{"compound": "an O vacancy near the interface of amorphous HfO2 on amorphous In3GaZn2O8", "system": "0.1 Å into the amorphous HfO2 from interface 2, at a site bonded to 2 Hf + 1 Zn, Fermi level at the VBM of amorphous In3GaZn2O8, against O2 molecules", "method": "HISS", "remark": "one site in one model; a nearby site is lower; a lower state of another sort isn't counted; a lower structure may be missing; not checked against measurements", "formation energy of the defect with charge q = +2 [eV]": -3.15}
{"compound": "Cl at an interstitial site in amorphous In-Ga-Zn oxide (In:Ga:Zn = 3:1:1 at. ratio)", "system": "at a site where it relaxes in charge state -1 to a chloride ion with Cl–In bond lengths of 2.60, 2.65 and 2.85 Å, Fermi level at the CBM, relative to ½Cl₂", "method": "HSE06", "remark": "a learned potential made the glass; not checked against measurements; one site in one model", "formation energy at charge -1 [eV]": -0.60}
{"compound": "N_O defect in a-In-Ga-Zn-O with a cation ratio of In:Ga:Zn = 3:2:1", "system": "E_F = E_C, μ = ½E(N₂) and ½E(O₂), site with original d(O–Ga) = 1.82 Å, d(O–Zn) = 1.88 Å, d(O–In) = 2.14 Å", "method": "r2SCAN", "remark": "a learned potential made the glass; not checked against measurements, and a related check on crystals missed; one site in one model", "formation energy at charge +1 [eV]": 4.30, "formation energy at charge -1 [eV]": 4.51}
{"compound": "oxygen interstitial defect in a-In-Ga-O, In/Ga = 3/1", "system": "at a site where it rests at charge 0 as a peroxide ion, with O bonded to In at 2.11 Å, In at 2.13 Å, and O bonded to In at 2.12 Å, Ga at 2.14 Å, Fermi level at the conduction band minimum, against ½O2", "method": "HISS", "remark": "a learned potential made the glass; not checked against measurements, and a related check on crystals missed; one site in one model; includes a lasting rearrangement of the glass", "formation energy at charge 0 [eV]": 0.95}
{"compound": "CC(O)CHCO_ads on cobalt (0001)", "method": "rev-vdW-DF2", "remark": "this method missed its lab check", "formation energy referenced to gas-phase CH₄, H₂O and H₂ [eV]": 6.14}
{"compound": "MoC", "space_group": "P-6m2", "system": "neutral C vacancy, rich limits set by the pure elements or spontaneous vacancies, ignoring other compounds", "method": "r2SCAN", "remark": "not checked against measurements", "Mo-rich formation energy [eV]": 1.68, "C-rich formation energy [eV]": 2.10}
{"compound": "W(CH3)4 adsorbed on W(110)", "method": "optB88-vdW//rev-vdW-DF2", "remark": "the same calculation in rev-vdW-DF2 missed its lab check", "formation energy with W(s), CH₄(g) and H₂(g) as reference states [eV]": 2.00}
{"compound": "H adatom on Ni/Si-terminated NiSi(111) at an initial Si adatom coverage of 10.4 nm⁻²", "system": "slab cell with a surface area of 1.16 nm²", "method": "r2SCAN+rVV10//rev-vdW-DF2", "remark": "the same calculation in rev-vdW-DF2 missed its lab check on clean surfaces", "reaction energy of formation from gaseous H₂ [eV]": -0.88, "ΔE_ads relative to the clean surface (positive = weaker adsorption) [eV]": -0.14}